Calculated properties

Task: estimate the r²SCAN+rVV10 result for the AlMg (201) surface (No. 123).
Answer: specific surface energy 0.96 J/m²

Task: estimate the r2SCAN meta-GGA result for Ge$_{7}$La$_{3}$ (No. 65).
Answer: a* minus b* in the CIE L*a*b* colour space 0.8

Task: estimate the r2SCAN meta-GGA result for the As$_{4}$Sr$_{3}$ (101) surface (No. 43).
Answer: specific surface energy 0.57 J/m²

Task: estimate the Boltzmann equation in the hybrid HSE06+D3 result for AlSe$_{3}$Si (No. 162) (remark: relaxed again to a c axis 7% shorter than its try's).
Answer: lattice thermal conductivity anisotropy ratio κ$_{max}$/κ$_{min}$ at 300 K (BTE, HSE06) 5.41, relative coherence contribution to the lattice thermal conductivity at 300 K (BTE, HSE06) 2.33 %, average phonon linewidth-to-frequency ratio at 300 K from the Boltzmann transport equation with HSE06 1.42 %, lattice thermal conductivity along the least conductive direction at 300 K (BTE, HSE06) 2.48 W/(m K), direction-averaged lattice thermal conductivity κ$_{lat}$ at 300 K from the HSE06 phonon BTE 9.78 W/(m K) and directionally averaged HSE06 κ$_{L}$ at 300 K with 20 nm grains 3.02 W/(m K)

Q: What does HSE06 hybrid DFT give for Cu$_{2}$GeS$_{2}$Te$_{2}$Zn (No. 5)?
A: The minimum direct CB1–CB2 splitting near the CBM (HSE06, up to 5 eV) is 1.21 eV.

Task: estimate the Boltzmann equation in r²SCAN+U+rVV10 result for CrO$_{5}$P (No. 85).
Answer: κ$_{C}$/(κ$_{P}$ + κ$_{C}$) at T = 300 K (r2SCAN+U phonon BTE) 2.39 % and avg. phonon Γ/ω (r2SCAN+U+vdW, 300 K) 1.1 %

Task: estimate the r2SCAN meta-GGA result for Li2Cu7Zn3 (Fmmm).
Answer: G 45 GPa and elastic modulus 118 GPa

Q: What does r2SCAN meta-GGA give for Ag2GeTeS2 (Cmc21)?
A: The magnetic moment per atom is 0.00 μB/atom.